First-principles data

formula  space group  case  functional  remark  result
ordered Hf0.5Zr0.5O2  Pc, #7  N_O-F_O associate, polar orthorhombic phase, Hf and Zr in alternate (001) planes, charge +1, spin 1/2, on the O site with 1 Hf and 2 Zr at a mean 2.11 Å and the O site with 2 Hf and 1 Zr at a mean 2.11 Å, about C1 symmetry, nucleus: Zr with 6 O at 2.03 to 2.30 Å and 1 N at 2.22 Å, 2.22 Å from the atom with the most spin  PBEsol on HSE06 geometries  this charge is never the stable one; the isotropic part is numerically unsure by about 3 MHz; the isotropic part lacks core polarization  ⁹¹Zr Fermi contact term A_iso 7.93 MHz
amorphous phase of In-Ga-Zn-O with 2:3:1 cation stoichiometry  -  O atom (bonded to 3 Ga; 2.78 Å from the defect) at an O vacancy (charge 0; the missing O was bonded to 1 In and 2 Ga; nearest metals In at 1.3 Å, Ga at 1.8 Å, Ga at 2.4 Å, In at 3.3 Å and Zn at 3.5 Å)  LAK on r2SCAN geometries  such values missed their lab check; a learned potential made the glass  ¹⁷O quadrupolar coupling constant C_Q 5.12 MHz
near-interface interstitial O atom in the HfO2-on-GaN(0001) stack  -  4.4 Å into the amorphous HfO2 from interface 2, the N face, (000-1), of GaN against HfO2, bonded to 3 Hf + 1 O at charge 0, bonded to 4 Hf at charge -2  hybrid DFT (HSE06)  one site in one model; includes a wider rearrangement of the stack; not converged with the cell's size; this method missed its lab check  effective correlation energy U for defect charge q = -1 -0.76 eV
β-Si3N4(0001) with 6.0 NH2 and 6.0 NH per nm²  -  reaction Ta-N-H* + Ti(NMe2)4 → Ta-N-Ti(NMe2)3* + HNMe2 (next cycle's ligand exchange; following N-H* + TaCl5 → N-TaCl4* + HCl and then N-TaCl4* + NH3 → N-TaCl3(NH2)* + HCl and then N-TaCl3(NH2)* + NH3 → N-TaCl2(NH2)2* + HCl and then N-TaCl2(NH2)2* + NH3 → N-TaCl(NH2)3* + HCl and then N-TaCl(NH2)3* + NH3 → N-Ta(NH2)4* + HCl; the grafted Ta is bonded to one NH of the surface), 1.50 nm² cell  r2SCAN+rVV10  not checked against measurements  pre-reaction adsorption energy (negative = energetically favorable) -0.83 eV; reaction energy from separated reactants to separated products at the most favorable site found -0.72 eV
monoclinic zirconium oxide  -  Ir_Zr, charge 0, spin 1/2, about C1 symmetry, nucleus: O with 1 Ir at 1.94 Å and 2 Zr at 2.07 to 2.19 Å, 1.94 Å from the atom with the most spin  PBEsol on HSE06 geometries  -  ¹⁷O isotropic hyperfine coupling constant -6.79 MHz; uniaxial hyperfine constant b of the oxygen-17 nucleus (A∥ = a + 2b) -16.1 MHz; ¹⁷O quadrupolar coupling constant C_Q -4.85 MHz; N↑ − N↓ in the atom's Voronoi cell 0.104 electrons
amorphous Ga-Zn-O with Ga:Zn = 1:5  -  O atom (bonded to 4 Zn; 3.51 Å from the defect) at an O vacancy (charge 0; the missing O was bonded to 4 Zn; nearest metals Zn at 1.5 Å, Zn at 1.5 Å, Zn at 1.9 Å, Zn at 2.4 Å and Zn at 3.4 Å)  HSE06 on r2SCAN geometries  such values missed their lab check; a learned potential made the glass  ¹⁷O quadrupolar coupling constant C_Q 3.23 MHz
adsorbate-free Ru(0001)  -  one impact of a neutral 25 eV F atom, incident along the normal, on a line that passes 0.77 Å from Ru at the top and 1.30 Å from Ru 2.0 Å below the top, slab at 0 K, depths below the host's highest atom, negative above it  r2SCAN molecular dynamics  one trajectory, not a mean  E_kin,slab(t = 28.3 fs) 7.21 eV; E_kin,slab(t = 33 fs) 5.58 eV; E_kin,slab(t = 37.6 fs) 4.40 eV; E_kin,slab(t = 46.8 fs) 4.55 eV; E_kin,slab(t = 51.6 fs) 4.81 eV; E_kin,slab(t = 92.7 fs) 3.20 eV
hexagonal La2O3  P-3m1  Ge on La's site, charge 0, spin 1/2, about C3v symmetry, nucleus: La with 7 O at 2.34 to 2.78 Å, 6.65 Å from the atom with the most spin  DD-PBE0 on HSE06 geometries  this charge is never the stable one  N↑ − N↓ in the atom's Voronoi cell 0.000 electrons
O interstitial defect in the vicinity of the monoclinic ZrO2(001)/a-SiO2 interface  -  2.4 Å into the monoclinic ZrO2 from interface 1, bonded to 1 O at charge +2, bonded to 1 Si + 1 Zr at charge -2  TASK  one site in one model; a metastable level in HSE06; the defect moves or rebonds away from this site; the same calculation in HSE06 missed its lab check  thermodynamic transition level ε(+1/0) referenced to the valence band maximum of monoclinic ZrO2 0.39 eV; thermodynamic transition level ε(0/-1) referenced to the valence band maximum of monoclinic ZrO2 2.02 eV; thermodynamic transition level ε(-1/-2) referenced to the valence band maximum of monoclinic ZrO2 1.35 eV
alpha-Al2O3  R-3c  Zn on Al's site next to interstitial H, charge +1, spin 1/2, about C1 symmetry, nucleus: Al with 6 O at 1.83 to 2.11 Å, 1.98 Å from the atom with the most spin  DD-PBE0 on HSE06 geometries  -  aluminum-27 nuclear quadrupole coupling eQV_zz/h 6.04 MHz; N↑ − N↓ in the atom's Voronoi cell -0.006 electrons
planar-constrained hexagonal h-Zn0.67Mg0.33O doped with La on 8.33% of cation sites and charge-balanced by 4.17% cation vacancies  -  stress-free, one quasi-random Zn26Mg16La4O48 cell  DFT-PBEsol  not checked against measurements  energy relative to the wurtzite phase 73.7 meV per formula unit
clean Si(001) 2×1  -  reaction Ge2H6(g) → Ge2H5* + H* (dissociative adsorption) at the two atoms of one dimer (bare Ge and bare Ge), 2.36 nm² cell  transition-state theory on r2SCAN+rVV10  this method missed its lab check on barriers; a barrierless path may exist  log k (base 10, s⁻¹) referenced to the adsorbed state, T = 400 °C 7.6; log k (base 10, s⁻¹) referenced to the adsorbed state, T = 600 °C 8.6